Simulation summary

1. FeCuS3 (R-3): DFT (LDA) calculated energy gap 0.00 eV
2. CdZn2STe2 (C222), +2% biaxial strain in the (001) plane: DFT-HSE06 calculated energy gap 0.66 eV
3. ordered Ag2Sn0.5Si0.5STe2 (Cm): sX-LDA calculated energy gap 0.55 eV
4. Sn5TeSe4 (C2/m), at 3 GPa: mBJ calculated energy gap 0.00 eV [lab value: SnSe0.8Te0.2 (alloy, Pnma) at ambient pressure: optical gap 0.6 eV (298 K, Te content approximately 20%, near solubility limit)]
5. ScAl6BN8 (P3m1): DFT-HSE06 calculated energy gap 4.00 eV
6. NaAg2AlF6 (Fm-3m), at 4.5 GPa: DD-r2SCANH calculated energy gap 6.67 eV
7. Ga2AlN2As (P6_3mc): rev-vdW-DF2 calculated energy gap 0.00 eV
8. Ca2LuCo7P3 (I-4m2): DFT-HSE06 (remark: doubtful: the cell isn't fully relaxed) calculated energy gap 0.00 eV